{"compound": "Li2MgSnS4", "space_group": "I-4", "method": "r²SCAN", "atomic volume [Å^3/atom]": 22.3}
{"compound": "CuBeGaSe3", "space_group": "I-42d, No. 122", "system": "temperature: 300", "method": "derived from AMSET without the carriers' screening of phonons (r²SCAN's bands fitted to HSE06's, with spin-orbit coupling), and from the phonons' Boltzmann equation (r²SCAN+rVV10)", "peak n-type ZT at 600 K with the lattice thermal conductivity scaled from 300 K": 0.067}
{"compound": "LaAl2Si2", "space_group": "P-3m1, No. 164", "method": "r²SCAN", "ρ_calc [g/cm3]": 3.80, "E_hull (compound itself excluded from the hull) [meV/atom]": -6, "energy of cohesion [eV atom⁻¹]": 4.55, "total DOS at the Fermi energy [per eV per atom]": 0.36}
{"compound": "Sc4OsPt3", "space_group": "Im-3m, No. 229", "method": "r²SCAN", "atomic volume [Å^3/atom]": 17.3}